Crystal, System, Functional, Remark, Result
CH3CH2OH* → CH3CH2O* + H* step on an Rh(111) slab with 2.5 Me-amd per nm² already adsorbed, "1.57 nm² cell, Me-amd: N,N'-dimethylacetamidinate", rev-vdW-DF2, this method missed its lab check on clean surfaces' barriers; any barrier to entering the layer is left out, transition-state energy relative to the gas-phase reactant -0.09 eV
amorphous oxide of In and Zn in the atomic ratio 1:2, "H atom (neighbours Zn at 1.68 Å (which has 3 O), In at 1.86 Å (4 O); nearest O at 2.72 and 2.79 Å) at an O vacancy holding two H (charge 0; as two H on metals; the missing O was bonded to 2 In and 1 Zn; nearest metals Zn at 1.8 Å, In at 1.9 Å, In at 2.4 Å, In at 3.1 Å and Zn at 3.6 Å)", r²SCAN, "such values missed their lab check, which had only other elements; a learned potential made the glass", ²H quadrupole coupling C_Q (eQV_zz/h) 0.050 MHz; electric-field-gradient (EFG) asymmetry η 0.76